DFT results

platinum (111) substrate carrying an adsorbed layer of atomic hydrogen, supercell area of 1.29 nm² / rev-vdW-DF2 / work function at an adsorbate density of 7.0 nm⁻² 5.72 eV / average Bader charge per adsorbate at a coverage of 7.0 nm⁻² -0.04 e / work function at an adsorbate density of 9.3 nm⁻² 5.62 eV / average Bader charge per adsorbate at a coverage of 9.3 nm⁻² -0.04 e / work function at an adsorbate density of 11.7 nm⁻² 5.50 eV / average Bader charge per adsorbate at a coverage of 11.7 nm⁻² -0.03 e